Calculations on the (01-18) facet of Ge3Te4 (R-3m) with r2SCAN+rVV10 yield a work function Φ of 4.61 eV.
With r2SCAN meta-GGA, we obtain for Ga3Ni4Ge4 (R-3) an atomic volume of 14.5 A^3/atom.
Calculations on Al2Cu2Te3Se (C2) with a search for surface states (r2SCAN) (remark: may differ on a face or cut of like energy) yield a calculated portion of the bandgap spanned by surface states of 0.00 eV, a calculated extension of filled surface states into the gap from the valence band edge of 0.00 eV and a calculated intrusion of empty surface bands into the bulk gap of 0.00 eV.
With r2SCAN meta-GGA, we obtain for SnTi2B3 (P-3m1) a net spin moment of 0.00 μ_B/atom.
With the study of doping limits (r2SCAN+rVV10, against HSE06's band edges), we obtain for Cs2Ca2BiSb (P21/m) an n-type Fermi-level pinning position below the conduction band edge of -0.27 eV and a VBM-referenced Fermi energy at the hole-doping limit of -0.14 eV.
With r2SCANh, we obtain for Pd3SrO4 (Pm-3n) a formation enthalpy of -1.31 eV/atom.
Calculations on GdSb8B7F64 (Cm) with r2SCAN+rVV10 (remark: the magnetic order is undecided) yield a largest local moment of 6.87 μB, a volume magnetization μ0M of 0.08 T and a lowest energy among non-FM spin configurations, referenced to FM of 0.0 meV per magnetic atom.
Calculations on AlCu2Si2As3Se2 (Imm2) with HSE06 hybrid DFT yield a formation enthalpy of -0.33 eV/atom.
Calculations on VCr22MnO72 (Pm) with r2SCAN+rVV10 yield an atomic volume of 13.7 A^3/atom.
With r2SCAN+D4, we obtain for Th2C (R-3m) an average surface energy γ_avg of the Wulff particle of 1.15 J m⁻², an area fraction of the dominant facet family in the Wulff shape of 35 %, a flatness of the minimum-surface-energy crystal shape of 1.43, an elongation of the Wulff shape of 1, a Wadell sphericity of the Wulff polyhedron of 0.91 and an energy of formation for a particle 5 nanometres in size of -0.033 eV/atom.
Calculations on YRhMoO6 (Pna21) with r2SCAN meta-GGA yield a bulk modulus B of 176 GPa.
With r2SCAN meta-GGA, we obtain for the (1 1 0) facet of half-Heusler GaPtTa (remark: on (110), nearest to Pt and Ta) a DFT-r2SCAN energy of side-by-side CH4 dissociation products of -1.68 eV.
Calculations on Nb29Se6S4 (C2/m) with r2SCAN meta-GGA yield an elongation of the Wulff shape of 1.09, a flatness of the minimum-surface-energy crystal shape of 3.85, an area fraction of the dominant facet family in the Wulff shape of 63 %, an average surface energy γ_avg of the Wulff particle of 0.77 J m⁻², an energy of formation for a particle 5 nanometres in size of -0.357 eV/atom and a Wadell sphericity of the Wulff polyhedron of 0.66.
Calculations on europium(III) borate (P21/c) with r2SCAN meta-GGA yield a crystallographic density Dx of 5.79 g/cm3, a decomposition energy ΔEd (compound minus competing phases) of 35 meV per atom and an atomisation energy per atom of 6.37 eV/atom.
Calculations on the (1 1 1) facet of In7ZnPd6Rh2 (P4/mmm) with r2SCAN+rVV10 yield an E_surf of 1.32 J m⁻².
With r2SCAN meta-GGA, we obtain for the (1 1 0) facet of Ba4GeO3 (Cmcm) (remark: on (110), nearest to O) a dissociation barrier of adsorbed NH3 (r2SCAN) of 0.26 eV and an energy of the NH3 dissociation transition state with the r2SCAN functional of -0.4 eV.
With r2SCAN meta-GGA, we obtain for the (10-14) facet of Zr3B4C (R-3m) an E_surf of 3.17 J m⁻².
Calculations on the (11-22) surface of SrWN2 (P63/mmc) with r2SCAN meta-GGA yield an E_surf of 0.89 J m⁻².
Calculations on the (100) surface of Ta3W8N18 (Amm2) with r2SCAN meta-GGA yield an E_surf of 2.22 J m⁻².
With r2SCAN meta-GGA, we obtain for the (1 1 2) facet of Rh2Ni4Ac3B6C3 (I4/mmm) (NSP calculation) a work function Φ of 3.30 eV.
With r2SCAN+rVV10, we obtain for Ca5Cu2Ga2As4S2 (R-3m) a formation enthalpy of -1.29 eV/atom.
Calculations on AsTe2 (C2) with r2SCAN+D4 yield a crystallographic density Dx of 5.58 g/cm3.
Calculations on AuMo2Ti (P4/nmm) with r2SCAN meta-GGA yield a crystallographic density Dx of 11.29 g/cm3, a decomposition energy ΔEd (compound minus competing phases) of 3 meV per atom, an atomisation energy per atom of 5.11 eV/atom and a N(EF) of 0.37 per eV per atom.
Calculations on Ni7Si (Fm-3m) with DFT (PBEsol) yield a bulk modulus B of 236 GPa.
With r2SCAN+rVV10, we obtain for Al3Li3K6Sb2As4 (Ibam) a formation enthalpy of -0.74 eV/atom.
Calculations on the (10-17) surface of PdTi8As4Te8 (R-3m) (slab: large) with r2SCAN meta-GGA yield an Ead of F using r²SCAN of -1.35 eV.
Calculations on Al32Au15Ir (Im-3m) with r2SCAN meta-GGA yield a bulk modulus B of 120 GPa.
Calculations on Mg3NiO4 (P4/m) with r2SCAN+U yield a crystallographic density Dx of 2.92 g/cm3 and a decomposition energy ΔEd (compound minus competing phases) of 263 meV per atom.
With r2SCAN meta-GGA, we obtain for Hf2SiAs3 (P-4m2) a formation enthalpy of -0.80 eV/atom.
With r2SCAN+U, we obtain for the (1 0 0) facet of Mo12Fe7CoO48 (P1) (on: cation) an adsorption energy E_ads of H2O on a surface metal or metalloid cation of -0.99 eV, an adsorption energy E_ads of NH3 on a surface metal or metalloid cation of -1.32 eV and a cation-site adsorption energy of H2O relative to that of NH3 of 0.33 eV.
Calculations on Bi8Ag7As9 (P21/m) with r2SCAN+rVV10 yield an atomic volume of 24.4 A^3/atom.
Calculations on Ta4Ba3O12 (I4/mmm) with r2SCAN meta-GGA yield a net spin moment of 0.00 μ_B/atom.